Crystal  Symmetry  Functional  Result  experimental value
NaHoF4  P3  r2SCAN+rVV10  shear modulus 50 GPa; Young's modulus 127 GPa  -
L12 ScPt<sub>3</sub>  -  DFT-r2SCAN  computed band gap 0.00 eV  -
Ba<sub>2</sub>CaF<sub>6</sub>  P-62m, hexagonal  DD-r2SCANH with spin-orbit coupling  computed band gap 10.85 eV  -
PdPtS<sub>2</sub>  Pmmm, orthorhombic  DFT-HSE06  volume 18.7 Å³/atom  -
Ca<sub>2</sub>Rh<sub>6</sub>Pt<sub>3</sub>B<sub>6</sub>  P6/mmm, hexagonal  DFT-r2SCAN  computed band gap 0.00 eV  -
Sr<sub>2</sub>YRuO<sub>6</sub>  P2<sub>1</sub>/c, monoclinic  a study of an altermagnet's splitting in HSE06 (with r2SCAN's k-mesh correction)  mean altermagnetic splitting in HSE06 0.018 eV  -
Cu<sub>2</sub>CdSiS<sub>4</sub>  Pmn2<sub>1</sub>, orthorhombic  DFT-HSE06  computed least direct gap 2.38 eV  band gap = 2.45 eV (orthorhombic)
Ac<sub>2</sub>CoCrO<sub>6</sub>  R-3, rhombohedral  r2SCAN+U  formation energy -2.86 eV/atom  -
Cs<sub>2</sub>NaGdBr<sub>6</sub>  Fm-3m, cubic  r2SCAN+rVV10  volume 35.7 Å³/atom  -
LiZn<sub>2</sub>ReN<sub>4</sub>  Pmn2<sub>1</sub>, orthorhombic  DFT-PBE  computed least direct gap 2.22 eV  -
cubic Tl2SiF6  Fm-3m  DFT-HSE06  computed band gap 6.25 eV  -
CaCO<sub>2</sub>(SO<sub>4</sub>)  C2/c, monoclinic  DFT-r2SCAN  magnetic moment 0.00 μB/atom  -